Within PBEsol, a sheet of PtSSe (-1.5% biaxial strain in its plane) is found to have an electron affinity of 4.36 eV. Within HSE06@PBE, a two-dimensional crystal of MoSTe (uniaxial Δa/a$_0$ = +1%, with a the shortest lattice vector) (remark: doubtful) is found to have an electron affinity of 4.52 eV. A two-dimensional crystal of indium monosulfide was studied in PBEsol, where its electron affinity equals 4.76 eV. Within HSE06@PBE, a two-dimensional crystal of molybdenum diselenide (biaxial in-plane strain ε = -0.5%) is found to have an electron affinity of 3.34 eV. Within r2SCAN, a sheet of CoCl2 (+3.6% biaxial strain in its plane) is found to have an electron affinity of 5.43 eV. Within HSE06, a sheet of Mo3S4Se2 (remark: doubtful) is found to have an electron affinity of 4.32 eV. A sheet of GeSb2SeTe3 (+1% uniaxial strain along a shortest lattice vector) was studied in LDA (remark: doubtful), where its electron affinity equals 5.06 eV. Within HSE06@PBE, a two-dimensional crystal of ordered Mo$_{0.5}$W$_{0.5}$Te$_2$ (biaxial in-plane strain ε = +1.5%) is found to have an electron affinity of 3.36 eV.